Q: What does DFT-HSE06 give for a phosphorus-for-tellurium substitution paired with hydrogen in an interstitial position in zinc-blende ZnTe?
A: The binding energy (positive if they attract) (Fermi level at the valence band's top) is 1.32 eV, the binding energy (positive if they attract) (Fermi level at mid-gap) is 1.32 eV, the binding energy (positive if they attract) (Fermi level at the conduction band's bottom) is -0.28 eV and the binding energy (positive if they attract) (between neutral defects) is 2.92 eV.

Task: estimate the r2SCAN with HSE06 band edges result for cobalt in an interstitial position in ferroelectric orthorhombic ZrO2 (remark: further charges may be stable).
Answer: transition level above valence band (+1/0) 3.81 eV, transition level below conduction band (+1/0) 1.68 eV, transition level above valence band (0/-1) 4.67 eV and transition level below conduction band (0/-1) 0.83 eV

Q: What does r2SCAN+rVV10 with HSE06 band edges give for a nitrogen-for-tellurium substitution in Na14Mg2Te9 (P-3) (site 6g at 0.05 0.69 0.66, in the growth that favours it most)?
A: The formation energy with Fermi level in mid gap is 4.32 eV.

Q: What does r2SCAN+rVV10 with HSE06 band edges give for C on P's site in BaP4Te2 (Pnma) (site 8d at 0.07 0.01 0.46)?
A: The zero phonon line (electron capture at charge 0) is 1.16 eV, the relaxation energy (electron capture at charge 0) is 0.31 eV, the mean phonon energy (electron capture at charge 0) is 36 meV, the lower bound on the Huang Rhys factor (electron capture at charge 0) is 8.7, the classical barrier to nonradiative capture (electron capture at charge 0) is 0.58 eV and the emission peak if radiative (electron capture at charge 0) is 0.85 eV.

Q: What does r2SCAN+rVV10 with HSE06 band edges give for a tin-for-antimony substitution in cubic K3Sb (in the growth that favours it most)?
A: The formation energy with Fermi level in mid gap is 0.48 eV.

Q: What does r2SCAN+rVV10 with HSE06 band edges give for a nitrogen-for-tellurium substitution in Ag2SnTe2Se (Cmc21)?
A: The transition level above valence band (0/-1) is 0.08 eV and the transition level below conduction band (0/-1) is 0.45 eV.

Task: estimate the DFT-r2SCAN result for a random substitutional alloy of Ag0.9Cu0.1AlO2 (R-3m).
Answer: mean nearest neighbour distances (Ag–O) 2.10 Å and mean nearest neighbour distances (Cu–O) 1.94 Å

Q: What does DD-RSH-CAM give for a zinc-for-copper substitution in cuprite (Cu2O)?
A: The transition level above valence band (+1/0) is 1.43 eV and the transition level below conduction band (+1/0) is 0.93 eV.

Q: What does DFT-r2SCAN give for the (001) surface plane of BaBiBS4 (C2/m) (top layer 2 S, then B, from the bulk band edges)?
A: The electron affinity is 3.71 eV.

Task: estimate the r2SCAN with HSE06 band edges result for Al on Si's site in Ca5Si2O8(CO3) (P21/c) (site 4e at 0.44 0.22 0.37) (remark: further charges may be stable).
Answer: emission width at 300 K (electron capture at charge 0) 0.74 eV

Q: What does r2SCAN+rVV10 with HSE06 band edges give for W on Nb's site in K3NbSe4 (Pnma)?
A: The unpaired electrons (charge +1) is 0.00, the unpaired electrons (charge 0) is 1 and the unpaired electrons (charge -1) is 2.

Task: estimate the r2SCAN+rVV10 result for GdScCl6 (C2).
Answer: layer net moment 7 μB per formula unit, layer thickness between outermost nuclei 2.89 Å, layer spacing in the crystal 5.88 Å and shortest contact between layers 3.59 Å